Simulation summary

clean (111) surface of copper, surface Cu atom (bonded to 9 Cu, and to Ga of the adsorbate; level with the adsorbate-free surface's top heavy atom; one of 3 alike) beside reacted GaCl3 (split into ClGa (on Cu) and 2 × Cl (on Cu)), areal coverage of 1.14 per square nanometer / r2SCAN+rVV10 (remark: other products may be lower) / shortest Cu–Cu bond length: 2.46 Å / d$_{max}$(Cu–Cu): 2.55 Å / distance from surface Cu to the bonded Ga atom of the adsorbate: 2.39 Å